First-principles data

a-HfO2 with an areal fluorine density of 6.7×10¹⁴ cm⁻², reaction Hf* + 4 F* + 3 SiCl4(g) → Hf vacancy + HfFCl3(g) + 3 SiFCl3(g) at a top Hf atom (originally bonded to 5 F and 1 O), lateral cell area of 1.19 nm² by ωB97M-V//r2SCAN+rVV10 (remark: r2SCAN+rVV10 missed its lab check on which materials etch; one patch of a glass that a learned potential made; the surface is metastable, as it has a lower form) → overall ΔE per removed atom 3.48 eV